Simulation summary

compound & symmetry & theory & maximum sphere-projected spin moment [μB] \\
\hline
CuSn2Ti8 & C2/m & r²SCAN & 0.84 \\